Computed values

formula & system & functional & remark & change in adsorption energy relative to the clean surface (positive = weaker binding) [eV] \\
\hline
SiH$_3$SiHSiH$_3$ on CoSi$_2$(111), Si-terminated, precovered with iPr-amd (1.3 nm⁻²) & 1.49 nm² cell, iPr-amd: N,N'-diisopropylacetamidinate & r2SCAN+rVV10//rev-vdW-DF2 & the same calculation in rev-vdW-DF2 missed its lab check on clean surfaces; an adsorbed state may be short-lived; a bond is so stretched that an adsorbate may be little more than its pieces; the clean surface was searched harder than the layer; the clean surface's cell may differ in width & 0.98 \\
MoCl$_5$ on silicon-terminated tetragonal MoSi$_2$(112) with a pre-existing CH$_3$ coverage of 6.5 per nm² & 1.24 nm² of surface per periodic cell & RPBE//rev-vdW-DF2 & the same calculation in rev-vdW-DF2 missed its lab check on clean surfaces; the surface itself rearranges; includes a transfer of charge that depends on the cell, and is probably overstated; it may split as it lands; an adsorbed state may be short-lived; the layer has a lower arrangement that the search missed; may include a further rebuilding of the surface; it binds differently on the clean surface & 1.75 \\
SiH$_3$SiHSiH$_3$ on Ru/Si-terminated CsCl-type RuSi(110) precovered with 12.3 O atoms per square nanometre & 0.97 nm² of surface per periodic cell & RPBE//rev-vdW-DF2 & the same calculation in rev-vdW-DF2 missed its lab check on clean surfaces; the surface itself rearranges; the layer rearranges into a lower form than its reference; a bond is so stretched that an adsorbate may be little more than its pieces; an adsorbed state may be short-lived; the search may have missed a lower arrangement of the layer; may include a further rebuilding of the surface; the clean surface was searched harder than the layer & 2.38 \\
adsorbed RuCl₄ on Ru(0001) with preadsorbed CO at 7.9 per nm² & surface cell area 1.02 nm² & RPBE//rev-vdW-DF2 & the same calculation in rev-vdW-DF2 missed its lab check on clean surfaces; it may split as it lands & 3.80 \\
NH$_2$ on Cp-precovered Rh(211) (1.7 Cp/nm²) & 1.78 nm² of surface per periodic cell & rev-vdW-DF2 & this method missed its lab check on clean surfaces; the search may have missed a lower arrangement of the layer; the clean surface's cell may differ in width & 0.09 \\
HI coadsorbed with acac on Mo(110) (acac preadsorbed at 2.3 nm⁻²) & 1.75 nm² cell, acac: acetylacetonate & optB88-vdW//rev-vdW-DF2 & the same calculation in rev-vdW-DF2 missed its lab check on clean surfaces; an adsorbed state may be short-lived; the layer has a lower arrangement that the search missed; the clean surface's cell may differ in width & 0.38 \\
HCOO on Cp-precovered Ir(111) (1.9 Cp/nm²) & 1.61 nm² of surface per periodic cell & r2SCAN+rVV10//rev-vdW-DF2 & the same calculation in rev-vdW-DF2 missed its lab check on clean surfaces; the layer has a lower arrangement that the search missed; the clean surface's cell may differ in width & 0.02 \\
adsorbed CH$_3$ on a NiAl(110) surface terminated by aluminum and nickel and already carrying 2.4 acetylacetonate ligands per square nanometer & 1.64 nm² cell, acac: acetylacetonate & optB88-vdW//rev-vdW-DF2 & the same calculation in rev-vdW-DF2 missed its lab check on clean surfaces; the clean surface's cell may differ in width & -0.07 \\
WOCl$_4$ on silicon-terminated tetragonal WSi$_2$(112) with a pre-existing N(CH$_3$)$_2$ coverage of 3.2 per nm² & 1.24 nm² of surface per periodic cell & rev-vdW-DF2 & this method missed its lab check on clean surfaces; an adsorbed state may be short-lived & 0.13 \\
atomic I adsorbed on Ni/Si-terminated NiSi(111) precovered with 1.9 dmap per nm² & 1.54 nm² cell, dmap: 1-dimethylamino-2-propoxide & r2SCAN+rVV10//rev-vdW-DF2 & the same calculation in rev-vdW-DF2 missed its lab check on clean surfaces; the layer has a lower arrangement that the search missed; the clean surface's cell may differ in width & -0.12 \\
Ni(CO)$_3$ on Si-precovered (15.6 nm⁻²), Si-terminated NiSi$_2$(111) & 1.15 nm² of surface per periodic cell & rev-vdW-DF2 & this method missed its lab check on clean surfaces; it binds differently on the clean surface & 0.17 \\
AlH(CH3)2 adsorbed on Al/Co-terminated CoAl(110) precovered with 6.6 CH3 per nm² & 0.91 nm² cell & r2SCAN+rVV10//rev-vdW-DF2 & the same calculation in rev-vdW-DF2 missed its lab check on clean surfaces; the layer rearranges into a higher form than its reference, and a lower one may exist; an adsorbed state may be short-lived; it may split as it lands; the slab's lower magnetic state isn't used & 0.72 \\